Computed values

At the r2SCAN ΔSCF level, the point defect Au_Zr in monoclinic ZrO2 in P2_1/c (charge -3, atom: O with 2 Zr at 2.00 to 2.22 Å, 1 Au at 2.01 Å and 1 O at 2.45 Å, 2.0 Å from the defect) (remark: such values missed their lab check) shows a core-level O 1s binding-energy shift (relative to the same site in the perfect crystal) of -0.47 eV, a core-level O 1s binding-energy shift (relative to the mean over O's sites in the perfect crystal) of -0.69 eV, an initial-state part of the O 1s shift (relative to the same site in the perfect crystal) of -0.25 eV and a final-state (screening) part of the O 1s shift (relative to the same site in the perfect crystal) of -0.22 eV. According to PBEsol ΔSCF on HSE06 geometries, an O atom (bonded to 3 Ga at 1.87 to 1.99 Å; 2.9 Å from the defect's centre; 3.1 Å into the β-Ga2O3 from the interface) at an O vacancy (charge +2; 3.1 Å into the β-Ga2O3 from the interface) in a stack of β-Ga2O3(-201) capped with amorphous Al2O3 (remark: atoms' shifts narrowly missed their lab check; one small model of the interface; the glass has partly ordered) has a core-level O 1s binding-energy shift (relative to the mean line inside the β-Ga2O3 without the defect) of 0.64 eV, an initial-state part of the O 1s shift (relative to the mean line inside the β-Ga2O3 without the defect) of 0.63 eV and a final-state (screening) part of the O 1s shift (relative to the mean line inside the β-Ga2O3 without the defect) of 0.01 eV. At the HSE06 ΔSCF on r2SCAN geometries level, an O atom (of a hydroxyl; neighbours Zn at 2.02 Å (which has 4 O), In at 2.19 Å (6 O), In at 2.35 Å (6 O); H at 0.990 Å; 0.99 Å from the defect) at interstitial H (charge +1; as a hydroxyl; nearest metals Zn at 2.3 Å, In at 2.6 Å, In at 2.6 Å, In at 2.6 Å and In at 3.0 Å) in amorphous multicomponent oxide with In, Ga and Zn cations in a mole ratio of 3:1:1 (remark: a learned potential made the glass; the structure isn't a minimum in HSE06; includes a lasting rearrangement of the glass; without the cell's charged background, about 0.2 eV higher per unit of positive charge) shows a core-level O 1s binding-energy shift (relative to its element's mean in the defect-free film) of 1.88 eV. According to r2SCAN ΔSCF on HSE06 geometries, an O atom (bonded to 1 H at 0.99 Å and 2 In at 2.26 to 2.30 Å; bonded to the added H; 4.5 Å into the bixbyite In2O3 from the interface) at Mg on In's site with added H (charge 0; 3.8 Å into the bixbyite In2O3 from the interface) in a stack of amorphous Al2O3 on bixbyite In2O3(001) (remark: atoms' shifts narrowly missed their lab check; one small model of the interface) has a core-level O 1s binding-energy shift (relative to the mean line inside the bixbyite In2O3 without the defect) of 1.53 eV. According to HSE06 ΔSCF on r2SCAN geometries, an O atom (neighbours Ga at 1.84 Å (which has 4 O), Ga at 1.87 Å (4 O), In at 2.17 Å (5 O); 2.86 Å from the defect) at an O vacancy (charge +2; the missing O was bonded to 2 Ga and 1 Zn; nearest metals Zn at 2.2 Å, In at 2.5 Å, Ga at 2.7 Å, Ga at 3.0 Å and Zn at 3.2 Å) in amorphous multicomponent oxide with In, Ga and Zn cations in a mole ratio of 2:3:1 (remark: not checked against measurements; a learned potential made the glass; without the cell's charged background, about 0.2 eV higher per unit of positive charge) has a core-level O 1s binding-energy shift (relative to its element's mean in the defect-free film) of 1.40 eV. At the PBEsol ΔSCF on r2SCAN+rVV10 geometries level, an O atom (bonded to C; one of 2 alike) of intact adsorbed Co(CO)3(NO) on OH-terminated amorphous HfO2 (6.7 OH nm⁻²) (at a coverage of 0.84/nm²) (remark: not checked against measurements; one small patch, and a learned potential made the glass; less sure, as electrons probably drifted into a level that the hole pulls down) shows a core-level O 1s binding-energy shift (relative to O bonded to C in gaseous Co(CO)3(NO)) of -1.12 eV. At the HSE06 ΔSCF on r2SCAN geometries level, an O atom (of a hydroxyl; neighbours Zn at 2.09 Å (which has 4 O), In at 2.16 Å (6 O), In at 2.32 Å (5 O); H at 0.995 Å; 1.0 Å from the defect) at interstitial H (charge +1; as a hydroxyl; nearest metals Zn at 2.5 Å, Zn at 2.5 Å, In at 2.7 Å, In at 2.7 Å and In at 2.7 Å) in amorphous multicomponent oxide with In, Ga and Zn cations in a mole ratio of 1:1:2 (remark: a learned potential made the glass; includes a lasting rearrangement of the glass; without the cell's charged background, about 0.2 eV higher per unit of positive charge) shows a core-level O 1s binding-energy shift (relative to its element's mean in the defect-free film) of 1.15 eV. At the PBEsol ΔSCF on HSE06 geometries level, an O atom (bonded to 3 Zr at 2.06 to 2.35 Å; 2.5 Å from the defect's centre; 3.8 Å into the amorphous Hf0.5Zr0.5O2 from the SiO2/Hf0.5Zr0.5O2 interface nearest the channel's lower face) at an O vacancy (charge +2; 2.8 Å into the amorphous Hf0.5Zr0.5O2 from the SiO2/Hf0.5Zr0.5O2 interface nearest the channel's lower face) in a stack of Hf0.5Zr0.5O2 on SiO2/Si(001) (remark: atoms' shifts narrowly missed their lab check; one small model of the interface; atoms move off their sites; the defect has rebonded away from its first site; a final state kept from drawing electrons into an empty level; without the defect, a final state kept from drawing electrons into an empty level) shows a core-level O 1s binding-energy shift (relative to the same atom without the defect) of 0.19 eV, an initial-state part of the O 1s shift (relative to the same atom without the defect) of 0.11 eV and a final-state (screening) part of the O 1s shift (relative to the same atom without the defect) of 0.08 eV. At the HSE06 ΔSCF on r2SCAN geometries level, an O atom (of a hydroxyl; neighbours Ga at 1.97 Å (which has 4 O), Ga at 1.98 Å (5 O), In at 2.42 Å (6 O); H at 0.998 Å; 1.0 Å from the defect) at interstitial H (charge -1; as a hydroxyl; nearest metals Ga at 2.3 Å, Ga at 2.5 Å, Ga at 2.5 Å, Ga at 2.6 Å and In at 3.0 Å) in a-InGaO (In:Ga = 1:2) (remark: a learned potential made the glass; metals trap two of the electrons, and in HSE06 such forms are almost never as stable as charge +1; includes a lasting rearrangement of the glass; without the cell's charged background, about 0.2 eV higher per unit of positive charge) shows a core-level O 1s binding-energy shift (relative to its element's mean in the defect-free film) of 2.16 eV. According to r2SCAN ΔSCF, a hydroxyl's O at interstitial H (charge +1) in amorphous multicomponent oxide with In, Ga and Zn cations in a mole ratio of 10:1:1 (remark: a learned potential made the glass; without the cell's charged background, about 0.2 eV higher per unit of positive charge; some sites aren't minima in HSE06; some sites include a lasting rearrangement of the glass) has a core-level O 1s binding-energy shift (relative to its element's mean in the defect-free film, mean over 28 sites) of 1.55 eV, a core-level O 1s binding-energy shift (relative to its element's mean in the defect-free film, lowest of 28 sites) of 0.79 eV, a core-level O 1s binding-energy shift (relative to its element's mean in the defect-free film, highest of 28 sites) of 2.32 eV, a core-level O 1s binding-energy shift (relative to its element's mean in the defect-free film, mean over the 6 sites where it's bonded to 2 In) of 1.46 eV, a core-level O 1s binding-energy shift (relative to its element's mean in the defect-free film, mean over the 7 sites where it's bonded to 2 In and 1 Zn) of 1.61 eV and a core-level O 1s binding-energy shift (relative to its element's mean in the defect-free film, mean over the 13 sites where it's bonded to 3 In) of 1.61 eV. At the r2SCAN ΔSCF level, an O atom (neighbours In at 2.08 Å (which has 5 O), In at 2.12 Å (5 O), In at 2.18 Å (5 O), In at 2.61 Å (6 O); 2.58 Å from the defect) at interstitial H (charge -1; as H on metal; nearest metals In at 1.9 Å, In at 1.9 Å, Ga at 2.3 Å, In at 3.2 Å and Ga at 3.3 Å) in a-InGaO (In:Ga = 2:1) (remark: not checked against measurements; a learned potential made the glass; usually not the lowest form at this charge; without the cell's charged background, about 0.2 eV higher per unit of positive charge) shows a core-level O 1s binding-energy shift (relative to its element's mean in the defect-free film) of -0.32 eV. According to r2SCAN ΔSCF, an O atom (neighbours In at 2.08 Å (which has 5 O), In at 2.09 Å (5 O), In at 2.13 Å (5 O); 2.63 Å from the defect) at an O vacancy holding one H (charge +1; as H on metal; the missing O was bonded to 3 In and 1 Zn; nearest metals In at 2.1 Å, In at 2.2 Å, In at 2.5 Å, Zn at 2.7 Å and In at 3.6 Å) in amorphous In-Zn oxide (In:Zn = 2:1) (remark: not checked against measurements; a learned potential made the glass; includes a lasting rearrangement of the glass; without the cell's charged background, about 0.2 eV higher per unit of positive charge) has a core-level O 1s binding-energy shift (relative to its element's mean in the defect-free film) of -0.09 eV. At the LAK ΔSCF on r2SCAN geometries level, an O atom (neighbours Zn at 1.92 Å (which has 4 O), Zn at 1.97 Å (4 O), Zn at 1.99 Å (4 O), In at 2.22 Å (6 O); 3.55 Å from the defect) at an O vacancy (charge 0; the missing O was bonded to 4 Zn; nearest metals Zn at 1.6 Å, Zn at 1.7 Å, Zn at 1.8 Å, Zn at 2.4 Å and Zn at 3.4 Å) in a-InZnO (In:Zn = 1:2) (remark: not checked against measurements; a learned potential made the glass) shows a core-level O 1s binding-energy shift (relative to its element's mean in the defect-free film) of 0.14 eV. At the r2SCAN ΔSCF on r2SCAN+rVV10 geometries level, an O atom (bonded to Mo, and to Pd of the surface) of intact adsorbed MoO2Cl2 on Pd(111) (clean surface) (at a coverage of 0.95/nm²) (remark: not checked against measurements; at best metastable, as a reacted form is lower) shows a core-level O 1s binding-energy shift (relative to O bonded to Mo in gaseous MoO2Cl2, after adding the adsorbate-free surface's work function) of -3.31 eV, an initial-state part of the O 1s shift (relative to O bonded to Mo in gaseous MoO2Cl2, after adding the adsorbate-free surface's work function) of -0.21 eV and a final-state (screening) part of the O 1s shift (relative to O bonded to Mo in gaseous MoO2Cl2, after adding the adsorbate-free surface's work function) of -3.10 eV. At the PBEsol ΔSCF on r2SCAN+rVV10 geometries level, an O atom (bonded to C, and to Ga of the surface) of intact adsorbed CoCp(CO)2 on GaN(10-10) (clean surface) (at a coverage of 1.01/nm²) (remark: not checked against measurements) shows a core-level O 1s binding-energy shift (relative to O bonded to C in gaseous CoCp(CO)2) of -2.19 eV. At the HSE06 ΔSCF on r2SCAN geometries level, an O atom (neighbours Ga at 1.83 Å (which has 4 O), Ga at 1.88 Å (5 O), Ga at 1.91 Å (4 O); 3.2 Å from the defect) at an O vacancy (charge 0; the missing O was bonded to 2 Ga and 1 Zn; nearest metals Ga at 1.5 Å, Ga at 1.6 Å, Zn at 3.3 Å, Ga at 3.3 Å and Ga at 3.5 Å) in a-GaZnO (Ga:Zn = 2:1) (remark: not checked against measurements; a learned potential made the glass) shows a core-level O 1s binding-energy shift (relative to its element's mean in the defect-free film) of -0.12 eV. According to r2SCAN ΔSCF on HSE06 geometries, an O atom (bonded to 1 Ga at 1.88 Å and 3 Zn at 2.02 to 2.17 Å; 5.0 Å from the defect's centre; 5.8 Å into the amorphous InGaZn4O7 from the other interface) at an O vacancy (charge 0; 5.5 Å into the amorphous InGaZn4O7 from the interface) in a stack of bilayer of a-HfO2 on top of a-InGaZn4O7 (remark: atoms' shifts narrowly missed their lab check; one small model of the interface) has a core-level O 1s binding-energy shift (relative to the mean line inside the amorphous InGaZn4O7 without the defect) of 0.15 eV. At the PBEsol ΔSCF on HSE06 geometries level, an O atom (bonded to 2 In at 2.06 to 2.32 Å and 1 Hf at 2.21 Å; 2.3 Å from the defect's centre; 1.2 Å into the amorphous In2O3 from the interface) at an O vacancy with 2 N in place of 2 O beside it (charge +2; 0.6 Å into the amorphous In2O3 from the interface) in a stack of bilayer of a-HfO2 on top of a-In2O3 (remark: atoms' shifts narrowly missed their lab check; one small model of the interface; includes a wider rearrangement of the stack) shows a core-level O 1s binding-energy shift (relative to the mean line inside the amorphous In2O3 without the defect) of 0.33 eV, an initial-state part of the O 1s shift (relative to the mean line inside the amorphous In2O3 without the defect) of 0.43 eV and a final-state (screening) part of the O 1s shift (relative to the mean line inside the amorphous In2O3 without the defect) of -0.10 eV. At the r2SCAN ΔSCF level, an O atom (of a hydroxyl; neighbours Zn at 1.99 Å (which has 4 O), Zn at 2.02 Å (5 O), Zn at 2.08 Å (4 O); H at 0.985 Å; 0.99 Å from the defect) at interstitial H (charge -1; as a hydroxyl; nearest metals In at 2.2 Å, Zn at 2.3 Å, Zn at 2.3 Å, Zn at 2.5 Å and Zn at 2.8 Å) in a-InZnO (In:Zn = 1:1) (remark: a learned potential made the glass; it may ionize in a larger cell; metals trap two of the electrons, and in HSE06 such forms are almost never as stable as charge +1; without the cell's charged background, about 0.2 eV higher per unit of positive charge) shows a core-level O 1s binding-energy shift (relative to its element's mean in the defect-free film) of 1.58 eV. According to LAK ΔSCF on r2SCAN geometries, an O atom (neighbours Zn at 1.94 Å (which has 3 O), Zn at 2.01 Å (4 O), Zn at 2.01 Å (5 O), Zn at 2.04 Å (4 O); 3.33 Å from the defect) at interstitial H (charge -1; as H on metal; nearest metals Zn at 1.7 Å, Zn at 1.7 Å, Zn at 2.6 Å, In at 2.6 Å and In at 3.3 Å) in a-InZnO (In:Zn = 1:5) (remark: not checked against measurements; a learned potential made the glass; usually not the lowest form at this charge; without the cell's charged background, about 0.2 eV higher per unit of positive charge) has a core-level O 1s binding-energy shift (relative to its element's mean in the defect-free film) of 0.31 eV. At the HSE06 ΔSCF level, an O atom (bonded to 2 Ga at 1.85 to 1.89 Å and 1 Zn at 2.05 Å; 4.7 Å from the defect's centre; 1.0 Å into the amorphous InGa3Zn2O8 from the interface) at N on O's site with added H (charge 0; 1.0 Å into the amorphous InGa3Zn2O8 from the interface) in a stack of bilayer of a-Al2O3 on top of a-InGa3Zn2O8 (remark: atoms' shifts narrowly missed their lab check; one small model of the interface) shows a core-level O 1s binding-energy shift (relative to the mean line inside the amorphous InGa3Zn2O8 without the defect) of -0.20 eV. At the HSE06 ΔSCF on r2SCAN geometries level, an O atom (neighbours Ga at 1.94 Å (which has 3 O), In at 2.13 Å (5 O), In at 2.17 Å (6 O); 2.64 Å from the defect) at an O vacancy holding one H (charge -1; as H on metal; the missing O was bonded to 2 In and 2 Ga; nearest metals Ga at 1.9 Å, In at 2.1 Å, In at 2.2 Å, Ga at 2.3 Å and Ga at 3.6 Å) in a-InGaO (In:Ga = 1:1) (remark: not checked against measurements; a learned potential made the glass; metals trap two of the electrons, and in HSE06 such forms are almost never as stable as charge +1; without the cell's charged background, about 0.2 eV higher per unit of positive charge) shows a core-level O 1s binding-energy shift (relative to its element's mean in the defect-free film) of -1.19 eV. At the RPBE ΔSCF on r2SCAN+rVV10 geometries level, an O atom (bonded to C; O-C 1.18 Å; one of 4 alike) of intact adsorbed dicobalt hexacarbonyl tert-butylacetylene on bare Rh(111) (coverage 1.01 per nm²) (remark: not checked against measurements; partly dissociated, with a bond stretched by over 18%; at best metastable, as a reacted form is lower) shows a core-level O 1s binding-energy shift (relative to O bonded to C in gaseous CCTBA, after adding the adsorbate-free surface's work function) of -3.45 eV. According to r2SCAN ΔSCF on r2SCAN+rVV10 geometries, a surface O atom (bonded to 3 La, and to Zr of the adsorbate; 0.9 Å below the adsorbate-free surface's top heavy atom) beside the adsorbed product of the step O-H* + ZrCl4 → O-ZrCl3* + HCl on hydroxylated hexagonal La2O3(0001) surface at a coverage of 10.0 OH nm⁻² (at a coverage of 0.83/nm²) (remark: its lab check passed, but had no case like this; one of several forms of this termination; the surface is metastable, as it has a lower form; the substrate's O line converged slowly; the product may have lower forms; a little less sure, as it converged slowly) has a core-level O 1s binding-energy shift (relative to the substrate's own line) of 1.08 eV and a final-state (screening) part of the O 1s shift (relative to the substrate's own line) of 0.27 eV. At the PBEsol ΔSCF on r2SCAN geometries level, La on Hf's site next to a vacancy of O in HfSiO4 in I41/amd (charge +1, atom: O with 2 Si at 1.66 to 1.75 Å and 1 Hf at 2.30 Å, 4.2 Å from the defect) (remark: such values missed their lab check) shows a core-level O 1s binding-energy shift (relative to the perfect crystal) of 1.51 eV. At the PBEsol ΔSCF on r2SCAN geometries level, the H_i–V_Al complex in rhombohedral LaAlO3 (charge -2, atom: O with 1 Al at 1.81 Å and 4 La at 2.39 to 2.77 Å, 2.0 Å from the defect) (remark: such values missed their lab check) shows a core-level O 1s binding-energy shift (relative to the perfect crystal) of -1.05 eV. According to PBEsol ΔSCF on r2SCAN+rVV10 geometries, an O atom (in C5CrO5; bonded to C; 5.4 Å above the adsorbate-free surface's top heavy atom) of the adsorbed product of the step Cr(CO)6 → Cr(CO)5* + CO on hydroxylated α-Al2O3(0001), with 15.3 bridging OH per nm² (coverage 0.73 per nm²) (remark: not checked against measurements; the product may have lower forms) has a core-level O 1s binding-energy shift (relative to O bonded to C in gaseous Cr(CO)6) of -2.55 eV. According to PBEsol ΔSCF on HSE06 geometries, an O atom (bonded to 3 Hf at 1.95 to 2.78 Å; 2.6 Å from the defect's centre; 7.2 Å into the amorphous HfO2 from the interface) at an O vacancy (charge +2; 5.3 Å into the amorphous HfO2 from the interface) in a stack of HfO2/Si(001) interface (remark: atoms' shifts narrowly missed their lab check; one small model of the interface; includes a wider rearrangement of the stack; atoms move off their sites; the defect has rebonded away from its first site; not converged with the cell's size) has a core-level O 1s binding-energy shift (relative to the same atom without the defect) of 0.59 eV and an initial-state part of the O 1s shift (relative to the same atom without the defect) of 0.61 eV. According to r2SCAN ΔSCF, Al on Ti's site next to Mg on Ti's site in tetragonal SrTiO3 in I4/mcm (charge -1, atom: O with 1 O at 1.54 Å, 1 Al at 1.87 Å and 2 Sr at 2.45 to 2.46 Å, 1.9 Å from the defect) (remark: such values missed their lab check; less sure, as charge may have moved towards the hole) has a core-level O 1s binding-energy shift (relative to the same site in the perfect crystal) of 2.46 eV, a core-level O 1s binding-energy shift (relative to the mean over O's sites in the perfect crystal) of 2.47 eV and a final-state (screening) part of the O 1s shift (relative to the same site in the perfect crystal) of 0.39 eV. According to r2SCAN ΔSCF on HSE06 geometries, an O atom (bonded to 2 Si at 1.62 Å with an angle of 142°; 4.8 Å from the defect's centre; 4.1 Å into the amorphous SiO2 from the interface) at an O vacancy (charge 0; 5.5 Å into the amorphous SiO2 from the interface) in a stack of SiO2/GaN(1-100) interface (remark: atoms' shifts narrowly missed their lab check; one small model of the interface) has a core-level O 1s binding-energy shift (relative to the same atom without the defect) of -0.03 eV. According to HSE06 ΔSCF on r2SCAN+rVV10 geometries, an O atom (in CHO2; bonded to C; accepting an H bond from O) of the adsorbed product of the step OH* + HCOOH → O2CH* + H2O on hydroxylated rutile SnO2(110), with 4.7 terminal OH and 4.7 bridging OH per nm² (coverage 0.78 per nm²) (remark: not checked against measurements; the product may have lower forms) has a core-level O 1s binding-energy shift (relative to O bonded to C in gaseous HCOOH) of -1.60 eV. At the LAK ΔSCF on r2SCAN geometries level, an O atom (neighbours Ga at 1.82 Å (which has 4 O), Zn at 1.95 Å (4 O), Zn at 1.96 Å (4 O)) in a-GaZnO (Ga:Zn = 1:2) (pristine, quenched model 5) (remark: not checked against measurements; a learned potential made the glass) shows a core-level O 1s binding-energy shift (relative to its element's mean in the defect-free film) of 0.08 eV.